Crystal  Symmetry  Functional  Result
Sc3RuPt2Ge3  Amm2, #38  r²SCAN  shear modulus 75.7 GPa; Young's modulus 196 GPa; Poisson ratio 0.29; density 9.30 g/cm³; hydrostatic bulk modulus 157 GPa; universal anisotropy index 0.09
Au2AlBi  R-3m, #166  r²SCAN  electrons per atom (filled shells, Au 5d) 9.6; band centre from the Fermi level (filled shells, Au 5d) -5.20 eV; electrons per atom (filled shells, Al 3p) 2.2; band centre from the Fermi level (filled shells, Al 3p) -4.23 eV; electrons per atom (filled shells, Bi 6s) 1.9; band centre from the Fermi level (filled shells, Bi 6s) -10.85 eV
Ca5Ni4  C2/m, #12  r²SCAN  mean Bader charge (Ca) 1.23 e; mean Bader charge (Ni) -1.54 e
ordered CaMg0.5Zn0.5  P4/mmm, #123  r²SCAN  reflectance (450 nm) 61 %; reflectance (550 nm) 58 %; reflectance (633 nm) 60 %; reflectance (650 nm) 61 %
Fe2Ni2Cu  C2/m  r²SCAN  shear modulus 67.1 GPa; Young's modulus 180 GPa; Poisson ratio 0.34; density 8.61 g/cm³; hydrostatic bulk modulus 185 GPa; universal anisotropy index 3.4
Mg6RhCu5  Cmmm, #65  r²SCAN  volume 15 Å³/atom
K3AmSi2O7  Cmcm, #63  r²SCAN  cohesive energy 5.40 eV/atom; density 4.17 g/cm³; formation energy with spin-orbit coupling -2.789 eV/atom
Na3UCl7  P1  r2SCAN+U  effective density of valence states at 300 K 8.7e+20 per cm³; distance to the next valence band of its spin 0.05 eV; distance to the valence top of the other spin 0.45 eV